First-principles data

We ran r²SCAN50 on ZrSnO4 (#109) and found that its computed bandgap energy is 7.6 eV.
We ran r²SCAN+rVV10 on Al3B3N4As2 (#156) (-1.5% biaxial strain in the (0001) plane) and found that its a is 2.905 Å, its lattice parameter c is 18.04 Å, its density is 4.020 g/cc, its ⟨d_NN⟩ is 1.757 Å, its shortest As–X distance (X in the first shell) is 1.940 Å and its first-shell As bond distance (max.) is 2.016 Å.
We ran r²SCAN+rVV10 on NbMnIrAl (#216) and found that its E_f is -0.6 eV atom⁻¹.
We ran DFT-r2SCAN on Cs2PbZn2S4 (#12) (+0.8% biaxial strain in the (001) plane) and found that its computed E_g (direct) is 2.134 eV.